1. AgGaTe2 (#122): HSE06 length of lattice vector a 6.384 angstrom, cell parameter along the c axis 12.13 angstrom; vs observed: a = 6.301, c = 11.96 Å (chalcopyrite, 298 K)
2. CaTi2O4 (Cmcm), Na substituting for Ti, 1 in 12: r²SCAN length of lattice vector a 3.056 angstrom, cell parameter along the b axis 9.759 angstrom, cell parameter along the c axis 10.08 angstrom, average nearest-neighbor distance at the 6-coordinate dopant site 2.200 angstrom, change in average atomic volume 0.506 %
3. BaCu6As2 (#123): r²SCAN length of lattice vector a 4.161 angstrom, cell parameter along the c axis 8.789 angstrom
4. I4InLiO12, Ti dopant on an I site (site 2 of 2) in a sheet, 1 out of 8: r²SCAN length of lattice vector a 4.800 angstrom, cell parameter along the b axis 6.327 angstrom, vertical distance between the top and bottom atoms 7.194 angstrom, average nearest-neighbor distance at the 3-coordinate dopant site 1.825 angstrom, per-atom area change ΔA/A0 -3.730 %
5. Ga4P3As (#17): r²SCAN length of lattice vector a 5.508 angstrom, cell parameter along the b axis 10.99 angstrom, cell parameter along the c axis 5.507 angstrom
6. V11Cr (#65): r²SCAN length of lattice vector a 4.196 angstrom, cell parameter along the b axis 12.61 angstrom, cell parameter along the c axis 5.933 angstrom, calculated density 6.481 g cm⁻³, mean NN distance 2.544 angstrom, closest atom–atom distance 2.521 angstrom
7. In4As3Sb (#115): r²SCAN length of lattice vector a 4.427 angstrom, cell parameter along the c axis 12.34 angstrom
8. ZrNbN (#129): r²SCAN length of lattice vector a 3.326 angstrom, cell parameter along the c axis 7.842 angstrom, calculated density 7.586 g cm⁻³, mean NN distance 2.179 angstrom, closest atom–atom distance 2.160 angstrom
9. Li3BrI2 (#44): HSE06 length of lattice vector a 4.406 angstrom, cell parameter along the b axis 13.23 angstrom, cell parameter along the c axis 6.196 angstrom
10. Cu7Zn (#225), gallium-on-zinc substitution (Ga_Zn), substituted fraction x = 1/4: r²SCAN length of lattice vector a 7.208 angstrom, average nearest-neighbor distance at the 12-coordinate dopant site 2.554 angstrom, change in average atomic volume 0.327 %
11. BaSi2 (#166): r²SCAN length of lattice vector a 4.024 angstrom, cell parameter along the c axis 33.98 angstrom
12. RbFe2Te3 (C2221), Rh substituting for Fe, 1 in 8: r²SCAN length of lattice vector a 10.38 angstrom, cell parameter along the b axis 12.60 angstrom, cell parameter along the c axis 6.015 angstrom, average nearest-neighbor distance at the 7-coordinate dopant site 2.744 angstrom, change in average atomic volume -0.880 %
13. SrAuP (#187): r²SCAN length of lattice vector a 4.303 angstrom, cell parameter along the c axis 4.350 angstrom
14. Hf4NiSn (#124), germanium-on-tin substitution (Ge_Sn), substituted fraction x = 1/4: r²SCAN length of lattice vector a 6.610 angstrom, cell parameter along the c axis 5.422 angstrom, average nearest-neighbor distance at the 10-coordinate dopant site 2.863 angstrom, change in average atomic volume -1.931 %
15. TaSn2SSe5 (#8): r2SCAN+D3(BJ) length of lattice vector a 13.86 angstrom, cell parameter along the b axis 3.690 angstrom, cell parameter along the c axis 9.163 angstrom, calculated density 6.185 g cm⁻³, mean NN distance 2.592 angstrom, β (conventional cell) 104.4 degrees
16. Zr3Te (#123): r²SCAN length of lattice vector a 3.742 angstrom, cell parameter along the c axis 6.444 angstrom
17. ZrTiS4 (#12): r2SCAN+D3(BJ) length of lattice vector a 13.06 angstrom, cell parameter along the b axis 3.545 angstrom, cell parameter along the c axis 6.141 angstrom
18. BaRhIrSn2 (#119), cesium-on-barium substitution (Cs_Ba), substituted fraction x = 1/5: r²SCAN length of lattice vector a 4.472 angstrom, cell parameter along the c axis 12.32 angstrom, average nearest-neighbor distance at the 16-coordinate dopant site 3.719 angstrom, change in average atomic volume 1.811 %
19. Heusler HfCo2Sn, nickel-on-cobalt substitution (Ni_Co), substituted fraction x = 1/16: PBEsol length of lattice vector a 6.172 angstrom, average nearest-neighbor distance at the 8-coordinate dopant site 2.667 angstrom, change in average atomic volume -0.016 %
20. TiMo3Se4Te4 (#156), sulfur-on-selenium substitution (S_Se) (site 2 of 4), substituted fraction x = 1/12: r2SCAN+rVV10 length of lattice vector a 3.463 angstrom, cell parameter along the c axis 26.94 angstrom, average nearest-neighbor distance at the 3-coordinate dopant site 2.427 angstrom, change in average atomic volume -0.490 %
21. Li2B2S5 (#63), selenium-on-sulfur substitution (Se_S) (site 1 of 3), substituted fraction x = 1/30: HSE06 length of lattice vector a 15.93 angstrom, cell parameter along the b axis 6.579 angstrom, cell parameter along the c axis 6.955 angstrom, average nearest-neighbor distance at the 2-coordinate dopant site 1.938 angstrom, change in average atomic volume 0.678 %
22. ZrTaIr2Si2 (#11), aluminum-on-silicon substitution (Al_Si) (9-fold site), substituted fraction x = 1/8: r²SCAN length of lattice vector a 6.492 angstrom, cell parameter along the b axis 3.891 angstrom, cell parameter along the c axis 7.334 angstrom, average nearest-neighbor distance at the 9-coordinate dopant site 2.645 angstrom, change in average atomic volume 0.784 %
23. HgTe (F-43m), Ge substituting for Hg, 1 in 16: r²SCAN length of lattice vector a 6.585 angstrom, average nearest-neighbor distance at the 4-coordinate dopant site 2.884 angstrom, change in average atomic volume 0.575 %
24. Pt7Cu (#225), magnesium-on-platinum substitution (Mg_Pt) (next to 2 Cu and 10 Pt), substituted fraction x = 1/28: r²SCAN length of lattice vector a 7.806 angstrom, average nearest-neighbor distance at the 12-coordinate dopant site 2.742 angstrom, change in average atomic volume 0.001 %
25. CsRbTeF6 (#143): HSE06 length of lattice vector a 6.750 angstrom, cell parameter along the c axis 4.504 angstrom
26. stannite Cu2CdSnS4 (I-42m), Se substituting for Cd, 1 in 4: r²SCAN length of lattice vector a 5.613 angstrom, cell parameter along the c axis 10.85 angstrom, average nearest-neighbor distance at the 4-coordinate dopant site 2.707 angstrom, change in average atomic volume 0.719 %
27. Hf2ZrN2 (#160), carbon-on-nitrogen substitution (C_N) (site 1 of 2), substituted fraction x = 1/14: r²SCAN length of lattice vector a 3.227 angstrom, cell parameter along the c axis 23.71 angstrom, average nearest-neighbor distance at the 6-coordinate dopant site 2.292 angstrom, change in average atomic volume 0.606 %
28. Sc2In2GaN5 (Immm), Cd substituting for Sc, 1 in 6: r²SCAN length of lattice vector a 3.169 angstrom, cell parameter along the b axis 4.656 angstrom, cell parameter along the c axis 15.89 angstrom, average nearest-neighbor distance at the 6-coordinate dopant site 2.365 angstrom, change in average atomic volume 1.638 %
29. VSe2, chlorine-on-selenium substitution (Cl_Se) in a sheet, substituted fraction x = 1/24: PBEsol length of lattice vector a 3.264 angstrom, vertical distance between the top and bottom atoms 3.202 angstrom, average nearest-neighbor distance at the 3-coordinate dopant site 2.399 angstrom, per-atom area change ΔA/A0 -0.535 %
30. Sc2InC (#166), tin-on-indium substitution (Sn_In), substituted fraction x = 1/7: r²SCAN length of lattice vector a 3.355 angstrom, cell parameter along the c axis 22.86 angstrom, average nearest-neighbor distance at the 12-coordinate dopant site 3.295 angstrom, change in average atomic volume -0.180 %
31. Sr2Pd6Ge3 (P31m): r²SCAN length of lattice vector a 7.559 angstrom, cell parameter along the c axis 4.327 angstrom
32. SrCaSn2O6 (Pmn21), Sb substituting for Ca, 1 in 4: r²SCAN length of lattice vector a 8.021 angstrom, cell parameter along the b axis 5.765 angstrom, cell parameter along the c axis 5.696 angstrom, average nearest-neighbor distance at the 8-coordinate dopant site 2.548 angstrom, change in average atomic volume 2.574 %